Calculated properties

K2SrNp2O7 in I4/mmm / r2SCAN+U / d_NN(Np–O) 1.96 Å / d_NN(K–O) 2.64 Å / d_NN(Sr–O) 2.86 Å
Tl3Bi(AsO4)2 in P-3m1 / DFT (r2SCAN) / d_NN(As–O) 1.66 Å / d_NN(Bi–O) 2.34 Å / d_NN(Tl–O) 2.45 Å
NiPd4Pt4 in I4/mmm / DFT (r2SCAN) / shortest Pt–Pt distance 2.69 Å / d_NN(Ni–Pt) 2.72 Å / d_NN(Ni–Pd) 2.73 Å
Na2GaAlS4 in I-4 / DFT (r2SCAN) / d_NN(Al–S) 2.26 Å / d_NN(Ga–S) 2.28 Å / d_NN(Na–S) 2.77 Å